Simulation summary

Ca₂ScRuO₆ (space group #12) by HSE06 => volume per atom 12 A^3/atom
Ba4PBiS (space group I4mm) by r2SCAN => electron band mass 0.33 m0
AgInS2 (space group R-3m), at 16 GPa by HSE06 => theoretical lowest direct bandgap 0.732 eV; vs expt.: AgInS2 (chalcopyrite, I-42d) at ambient pressure: band gap 1.87 eV (300 K)
Al₃N₂As (space group #36), under biaxial strain of +2.25% in the (001) plane by PET-OMAD-S (machine-learned potential) => volume per atom 14 A^3/atom
Mn₅ZnGa₄ (space group #123), +2.4% (001) biaxial strain, out-of-plane dimension fixed by r2SCAN => net magnetic moment μ 1.5 μ_B/atom
LaYTa2O8 (space group C2), -1% biaxial strain in the (001) plane by HSE06@PBE => theoretical lowest direct bandgap 6.031 eV
W5Mo (space group C2/m), +1.2% biaxial strain in the (100) plane by r2SCAN => d_max from Mo to its first coordination shell 2.760 Å, lattice strain perpendicular to the (100) planes -0.832 %
27H-carborundum, under biaxial strain of +1% in the (0001) plane by HSE06 => cell length a 3.104 Å, c-axis length 67.72 Å, mass per unit volume 3.181 g/cm^3, nearest-neighbor distance averaged over all atoms 1.889 Å, shortest C nearest-neighbour distance 1.887 Å, d_max from C to its first coordination shell 1.898 Å; vs expt.: unstrained SiC (27H, P3m1): a = 3.079, c = 67.996 Å; unstrained SiC (4H, P63mc): density 3.21 g/cm³
Mg₂ZrRh₄Ge (space group #123) by HSE06 => volume per atom 15 A^3/atom
TiAu2Ga (space group P4/mmm) by r2SCAN => volume per atom 17 A^3/atom
niobium diphosphide (space group #12), under biaxial strain of -1% in the (010) plane by SG4 => volume per atom 15 A^3/atom
Mn₃Zn₁₁ (space group #71), under biaxial strain of -1% in the (001) plane by PBEsol => net magnetic moment μ 0.6 μ_B/atom
Nb₂MoSe₄Te₂ (space group #156), -1.5% [11̄00] uniaxial strain by LDA => theoretical electronic band gap 0.0 eV
Rh6IrPt (space group P4/mmm) by LAK (remark: doubtful: it includes the strain energy of another functional's geometry) => heat of formation 0.0 eV/atom
Cu4CoAl5 (space group P4/mmm), on the lattice of Ir4CoAl5 by PBEsol => theoretical electronic band gap 0.0 eV
MoPd (space group #51) by r2SCAN => d_max from Pd to its first coordination shell 2.826 Å